{"compound": "single Zn adatom on 1 ML pseudomorphic Zn/Cu(100)", "method": "r2SCAN+rVV10", "remark": "the added element's arrangement is assumed", "minimum adatom–Zn distance in the ground-state adsorption geometry [Å]": 2.54, "vertical distance above the outermost atom of the clean surface, at the minimum-energy site [Å]": 1.78, "QTAIM (Bader) charge at the minimum-energy site [e]": 0.03, "magnitude of the adatom's Hirshfeld magnetic moment (spin only) at the lowest-energy site [Bohr magnetons]": 0.00}